Simulation summary

Within DFT-r2SCAN, the recoil ejection of O from the surface of fluorinated m-HfO2(-111) slab with F coverage of 18.3 nm⁻² (T = 0 K, cell area A = 1.31 nm², outward recoil ⊥ surface, O bound to 4 substrate Hf atoms, height −2.94 Å relative to the topmost atom) is found to have a mean length of its O-Hf bonds to the surface (before the kick) of 2.17 Å, a Bader charge of the kicked O (before the kick) of -1.32 e and a mean Bader charge of the Hf bonded to it (before the kick) of 2.68 e.